the intermetallic NiRhSn₄(201) surface [P4/mmm] (no spin) was studied in r2SCAN, where its specific surface energy equals 0.81 J/m^2.

Within r2SCAN, the (210) surface of Cu2B2Te3Se [C2] is found to have a specific surface energy of 0.38 J/m^2.

Within r2SCAN, the (310) surface of antiperovskite Mn3InN [Pm-3m] is found to have a specific surface energy of 1.17 J/m^2.

Within r2SCAN, the (0001) surface of TiCo3Ga2 [P-3m1] is found to have a specific surface energy of 1.84 J/m^2.